Simulation summary

[r²SCAN] trigonal Zr₂KS₃ (No. 164): magnetic moment = 0.0 Bohr magnetons per atom
[HSE06] trigonal Na₂Al₂O₇B₂ (No. 163): computed bandgap = 6.1 eV
[r²SCAN] C15 Mg₂Th: formation energy from the elements = 0.0 eV atom⁻¹ [measured: Mg2Th (phase not stated): formation enthalpy = -7.5 kcal/mol (298 K)]
[r²SCAN+rVV10] tetragonal Ru₂LaSi (No. 141): density = 8.14 g/cm^3, decomposition energy ΔEd (compound minus competing phases) = 26 meV/atom, energy of cohesion = 6.21 eV atom⁻¹, density of states at the Fermi level = 0.53 per eV per atom
[r²SCAN] Zr2Fe3Pd (R-3m), (11-26) surface: surface energy = 2.3 J/m^2
[r²SCAN] orthorhombic TiLi₅N₃ (No. 44), (010) facet: surface energy = 0.8 J/m^2
[a search for hops corrected in HSE06 (with a learned potential, which alone relaxed some or all structures)] cubic VInBa₂O₆ (No. 225), ion: H, by: interstitial, directions: 3: 3D migration barrier of interstitial H (HSE06) = 0.61 eV
[r²SCAN] hexagonal Ga₂IrHf₆ (No. 189): formation energy from the elements = -0.5 eV atom⁻¹
[r²SCAN+rVV10] monoclinic CrAl₂Se₄ (No. 12): bulk elastic modulus = 36 GPa
[r²SCAN] tetragonal ThSiSe (No. 139): density = 7.92 g/cm^3, decomposition energy ΔEd (compound minus competing phases) = -19 meV/atom, energy of cohesion = 5.73 eV atom⁻¹, density of states at the Fermi level = 0.13 per eV per atom [measured: ThSiSe (tetragonal, P4/nmm): density = 7.96 g/cm³ (directly measured density)]
[r²SCAN+rVV10] CsPt3In5Ga (Pmmn), (001) surface: surface energy = 0.1 J/m^2
[r²SCAN+rVV10] BaB2C5 (Amm2), (100) surface: surface energy = 0.8 J/m^2